Calculated properties

Sr3Hg2Tl (Cmmm); r2SCAN+rVV10; theoretical density 7.70 g/cm³; energy relative to the most stable decomposition products 0 meV atom⁻¹; energy of cohesion 2.19 eV per atom; total density of states (TDOS) at EF 0.56 per eV per atom
Ni15Sb4Zr (P2/c, #13); r²SCAN; theoretical density 9.61 g/cm³; energy relative to the most stable decomposition products 60 meV atom⁻¹; energy of cohesion 4.40 eV per atom; total density of states (TDOS) at EF 0.65 per eV per atom
K16TiSi7Se8S16 (Cm); r2SCAN+rVV10; theoretical density 2.48 g/cm³; energy relative to the most stable decomposition products 7 meV atom⁻¹; energy of cohesion 3.87 eV per atom
InPt2Sc (Fm-3m, #225); r²SCAN; theoretical density 13.01 g/cm³; energy relative to the most stable decomposition products 12 meV atom⁻¹; energy of cohesion 5.46 eV per atom; total density of states (TDOS) at EF 0.43 per eV per atom
LiRh60W12 (Imm2, #44), spin polarization neglected; r²SCAN; theoretical density 13.67 g/cm³; energy of cohesion 5.96 eV per atom; total density of states (TDOS) at EF 0.727 per eV per atom
BaAg2Ge2 (I4/mmm); PBEsol; theoretical density 7.48 g/cm³; energy relative to the most stable decomposition products -20 meV atom⁻¹; total density of states (TDOS) at EF 0.35 per eV per atom
alpha-CN2Sr (Pnma, #62); r²SCAN; theoretical density 3.18 g/cm³; energy relative to the most stable decomposition products -416 meV atom⁻¹; energy of cohesion 5.73 eV per atom
Co2Ga3Nd (Cmcm, #63); r²SCAN; theoretical density 7.94 g/cm³; energy relative to the most stable decomposition products 43 meV atom⁻¹; total density of states (TDOS) at EF 0.31 per eV per atom